{"compound": "Zr₂IrGa₈", "space_group": "P4/mmm, no. 123", "method": "DFT-r2SCAN", "modulus of rigidity [GPa]": 47.7, "Young's modulus E [GPa]": 126, "Poisson ratio": 0.32, "calculated density [g/cm3]": 8.24, "bulk modulus −V(∂P/∂V) [GPa]": 114, "elastic anisotropy (universal index)": 0.12}
{"compound": "Sc₃SiC", "space_group": "P4/mbm, no. 127", "method": "DFT-r2SCAN", "modulus of rigidity [GPa]": 88.2, "Young's modulus E [GPa]": 210, "Poisson ratio": 0.19, "calculated density [g/cm3]": 3.37, "bulk modulus −V(∂P/∂V) [GPa]": 114, "elastic anisotropy (universal index)": 0.05}
{"compound": "Pd₂Au₃In₃", "space_group": "P6̄2m, no. 189", "method": "DFT-r2SCAN", "modulus of rigidity [GPa]": 35.8, "Young's modulus E [GPa]": 97.5, "Poisson ratio": 0.36, "calculated density [g/cm3]": 12.9, "bulk modulus −V(∂P/∂V) [GPa]": 115, "elastic anisotropy (universal index)": 0.30}
{"compound": "Dy3Os", "space_group": "Pnma", "method": "DFT-r2SCAN", "modulus of rigidity [GPa]": 31.2, "Young's modulus E [GPa]": 81.4, "Poisson ratio": 0.30, "calculated density [g/cm3]": 10.7, "bulk modulus −V(∂P/∂V) [GPa]": 68.6, "elastic anisotropy (universal index)": 0.26}
{"compound": "Ru₃RhGa₄", "space_group": "Pmmm, no. 47", "method": "DFT-r2SCAN", "modulus of rigidity [GPa]": 101, "Young's modulus E [GPa]": 264, "Poisson ratio": 0.30, "calculated density [g/cm3]": 10.6, "bulk modulus −V(∂P/∂V) [GPa]": 223, "elastic anisotropy (universal index)": 0.10}
{"compound": "K2NaMnO4", "space_group": "Fddd", "method": "r2SCAN+U", "modulus of rigidity [GPa]": 23.5, "Young's modulus E [GPa]": 59.7, "Poisson ratio": 0.27, "calculated density [g/cm3]": 2.94, "bulk modulus −V(∂P/∂V) [GPa]": 43.3, "elastic anisotropy (universal index)": 0.32}
{"compound": "Ba₂Mg₂CuP₃", "space_group": "P6₃/mmc, no. 194", "method": "DFT-r2SCAN", "modulus of rigidity [GPa]": 40.0, "Young's modulus E [GPa]": 97.4, "Poisson ratio": 0.22, "calculated density [g/cm3]": 4.08, "bulk modulus −V(∂P/∂V) [GPa]": 57.6, "elastic anisotropy (universal index)": 0.02}
{"compound": "W₃BC", "space_group": "Cmcm, no. 63", "method": "DFT-r2SCAN", "modulus of rigidity [GPa]": 174, "Young's modulus E [GPa]": 449, "Poisson ratio": 0.29, "calculated density [g/cm3]": 16.4, "bulk modulus −V(∂P/∂V) [GPa]": 353, "elastic anisotropy (universal index)": 0.24}
{"compound": "Hf₃AuN", "space_group": "Pm3̄m, no. 221", "method": "DFT-r2SCAN", "modulus of rigidity [GPa]": 93.1, "Young's modulus E [GPa]": 240, "Poisson ratio": 0.29, "calculated density [g/cm3]": 14.7, "bulk modulus −V(∂P/∂V) [GPa]": 187, "elastic anisotropy (universal index)": 0.30}
{"compound": "LaPd₂As₂", "space_group": "I4/mmm, no. 139", "method": "DFT-r2SCAN", "modulus of rigidity [GPa]": 40.9, "Young's modulus E [GPa]": 109, "Poisson ratio": 0.34, "calculated density [g/cm3]": 8.51, "bulk modulus −V(∂P/∂V) [GPa]": 112, "elastic anisotropy (universal index)": 0.49}
{"compound": "Rb2US3", "space_group": "C2/m", "method": "r2SCAN+rVV10", "modulus of rigidity [GPa]": 20.3, "Young's modulus E [GPa]": 51.7, "Poisson ratio": 0.27, "calculated density [g/cm3]": 4.73, "bulk modulus −V(∂P/∂V) [GPa]": 37.6, "elastic anisotropy (universal index)": 0.80}
{"compound": "CaH4As2O8", "space_group": "P-1", "method": "DFT-r2SCAN", "modulus of rigidity [GPa]": 25.1, "Young's modulus E [GPa]": 63.5, "Poisson ratio": 0.27, "calculated density [g/cm3]": 3.28, "bulk modulus −V(∂P/∂V) [GPa]": 41.9, "elastic anisotropy (universal index)": 1.1}
{"compound": "strontium copper tungstate", "space_group": "I4/m, no. 87", "method": "DFT-r2SCAN", "modulus of rigidity [GPa]": 59.5, "Young's modulus E [GPa]": 157, "Poisson ratio": 0.32, "calculated density [g/cm3]": 6.94, "bulk modulus −V(∂P/∂V) [GPa]": 139, "elastic anisotropy (universal index)": 0.46}
{"compound": "CaIrTeO₆", "space_group": "P3̄1c, no. 163", "method": "DFT-r2SCAN", "modulus of rigidity [GPa]": 55.0, "Young's modulus E [GPa]": 142, "Poisson ratio": 0.29, "calculated density [g/cm3]": 6.42, "bulk modulus −V(∂P/∂V) [GPa]": 98.9, "elastic anisotropy (universal index)": 0.78}
{"compound": "HfCuGe₂", "space_group": "P4/nmm, no. 129", "method": "DFT-r2SCAN", "modulus of rigidity [GPa]": 77.3, "Young's modulus E [GPa]": 194, "Poisson ratio": 0.25, "calculated density [g/cm3]": 9.96, "bulk modulus −V(∂P/∂V) [GPa]": 131, "elastic anisotropy (universal index)": 0.32}
{"compound": "LaPd₄Si₁₂", "space_group": "Im3̄, no. 204", "method": "DFT-r2SCAN", "modulus of rigidity [GPa]": 7.6, "Young's modulus E [GPa]": 22.3, "Poisson ratio": 0.47, "calculated density [g/cm3]": 5.10, "bulk modulus −V(∂P/∂V) [GPa]": 125, "elastic anisotropy (universal index)": 5.9}
{"compound": "NbNiB₂", "space_group": "Pnma, no. 62", "method": "DFT-r2SCAN", "modulus of rigidity [GPa]": 188, "Young's modulus E [GPa]": 463, "Poisson ratio": 0.23, "calculated density [g/cm3]": 7.52, "bulk modulus −V(∂P/∂V) [GPa]": 286, "elastic anisotropy (universal index)": 0.14}
{"compound": "MgPd₃Ga₂", "space_group": "P4/mmm, no. 123", "method": "DFT-r2SCAN", "modulus of rigidity [GPa]": 38.8, "Young's modulus E [GPa]": 106, "Poisson ratio": 0.36, "calculated density [g/cm3]": 8.93, "bulk modulus −V(∂P/∂V) [GPa]": 128, "elastic anisotropy (universal index)": 2.1}
{"compound": "ZnGaAlTe₃Se", "space_group": "P1, no. 1", "method": "r2SCAN+rVV10", "modulus of rigidity [GPa]": 23.5, "Young's modulus E [GPa]": 58.7, "Poisson ratio": 0.25, "calculated density [g/cm3]": 5.17, "bulk modulus −V(∂P/∂V) [GPa]": 38.8, "elastic anisotropy (universal index)": 0.91}
{"compound": "HfCuGa", "space_group": "P6₃/mmc, no. 194", "method": "DFT-r2SCAN", "modulus of rigidity [GPa]": 80.0, "Young's modulus E [GPa]": 202, "Poisson ratio": 0.26, "calculated density [g/cm3]": 10.8, "bulk modulus −V(∂P/∂V) [GPa]": 140, "elastic anisotropy (universal index)": 0.23}
{"compound": "TiNbRu₂", "space_group": "Fm3̄m, no. 225", "method": "DFT-r2SCAN", "modulus of rigidity [GPa]": 81.3, "Young's modulus E [GPa]": 219, "Poisson ratio": 0.35, "calculated density [g/cm3]": 9.42, "bulk modulus −V(∂P/∂V) [GPa]": 240, "elastic anisotropy (universal index)": 0.02}
{"compound": "La3Ni2Al7", "space_group": "R-3m", "method": "DFT-r2SCAN", "modulus of rigidity [GPa]": 53.3, "Young's modulus E [GPa]": 132, "Poisson ratio": 0.24, "calculated density [g/cm3]": 5.12, "bulk modulus −V(∂P/∂V) [GPa]": 83.6, "elastic anisotropy (universal index)": 0.12}
{"compound": "Y₃Rh₂B₂N₃", "space_group": "I4/mmm, no. 139", "method": "DFT-r2SCAN", "modulus of rigidity [GPa]": 100, "Young's modulus E [GPa]": 257, "Poisson ratio": 0.28, "calculated density [g/cm3]": 6.78, "bulk modulus −V(∂P/∂V) [GPa]": 191, "elastic anisotropy (universal index)": 0.19}
{"compound": "Ti₄SnC₂Se", "space_group": "P6̄m2, no. 187", "method": "DFT-r2SCAN", "modulus of rigidity [GPa]": 108, "Young's modulus E [GPa]": 263, "Poisson ratio": 0.22, "calculated density [g/cm3]": 6.05, "bulk modulus −V(∂P/∂V) [GPa]": 154, "elastic anisotropy (universal index)": 0.02}
{"compound": "La₃Al₂RhO₉", "space_group": "P3̄m1, no. 164", "method": "DFT-r2SCAN", "modulus of rigidity [GPa]": 104, "Young's modulus E [GPa]": 267, "Poisson ratio": 0.28, "calculated density [g/cm3]": 7.03, "bulk modulus −V(∂P/∂V) [GPa]": 207, "elastic anisotropy (universal index)": 0.08}
{"compound": "NbMnCoAl", "space_group": "F4̄3m, no. 216", "method": "DFT-r2SCAN", "modulus of rigidity [GPa]": 132, "Young's modulus E [GPa]": 329, "Poisson ratio": 0.25, "calculated density [g/cm3]": 7.53, "bulk modulus −V(∂P/∂V) [GPa]": 217, "elastic anisotropy (universal index)": 0.00}
{"compound": "Sr(OH)₂·H₂O", "space_group": "Pmc2₁, no. 26", "method": "r2SCAN+rVV10", "modulus of rigidity [GPa]": 23.1, "Young's modulus E [GPa]": 60.6, "Poisson ratio": 0.31, "calculated density [g/cm3]": 3.16, "bulk modulus −V(∂P/∂V) [GPa]": 51.7, "elastic anisotropy (universal index)": 0.63}
{"compound": "Ni₉CuSb₂", "space_group": "P4/mmm, no. 123", "method": "DFT-r2SCAN", "modulus of rigidity [GPa]": 85.2, "Young's modulus E [GPa]": 222, "Poisson ratio": 0.31, "calculated density [g/cm3]": 9.67, "bulk modulus −V(∂P/∂V) [GPa]": 190, "elastic anisotropy (universal index)": 0.32}
{"compound": "La₃Ag₂Al₉", "space_group": "Immm, no. 71", "method": "DFT-r2SCAN", "modulus of rigidity [GPa]": 47.9, "Young's modulus E [GPa]": 119, "Poisson ratio": 0.24, "calculated density [g/cm3]": 4.92, "bulk modulus −V(∂P/∂V) [GPa]": 76.5, "elastic anisotropy (universal index)": 0.32}
{"compound": "La3Rh2Ge4", "space_group": "C2/m", "method": "DFT-r2SCAN", "modulus of rigidity [GPa]": 33.3, "Young's modulus E [GPa]": 88.5, "Poisson ratio": 0.33, "calculated density [g/cm3]": 7.36, "bulk modulus −V(∂P/∂V) [GPa]": 83.1, "elastic anisotropy (universal index)": 0.49}
{"compound": "Ca2CrZrO6", "space_group": "P21/c", "method": "r2SCAN+U", "modulus of rigidity [GPa]": 99.0, "Young's modulus E [GPa]": 251, "Poisson ratio": 0.27, "calculated density [g/cm3]": 4.53, "bulk modulus −V(∂P/∂V) [GPa]": 179, "elastic anisotropy (universal index)": 0.12}
{"compound": "calcium sulfite", "space_group": "Ama2, no. 40", "method": "DFT-r2SCAN", "modulus of rigidity [GPa]": 27.4, "Young's modulus E [GPa]": 72.5, "Poisson ratio": 0.32, "calculated density [g/cm3]": 2.86, "bulk modulus −V(∂P/∂V) [GPa]": 66.9, "elastic anisotropy (universal index)": 0.63}